Calculations on Ag2HgGeTe3Se [Cm, #8] with r2SCAN+rVV10 yield an n-type DOS effective mass of 0.14 m_0, an effective density of states in the conduction band at 300 K of 1.4e+18 cm⁻³, an E_CB2 − E_CB1 of 1.09 eV, an effective hole mass of 0.36 m_0, a density-of-states mass md* for holes of 0.58 m_0 and a hole effective density of states (Nv) at 300 K of 1.1e+19 cm⁻³.